| Formula | Symmetry | Method | Volume [Å³/atom] |
|---|---|---|---|
| Mg6HfO8 | Fm-3m | r2SCAN | 10.5 |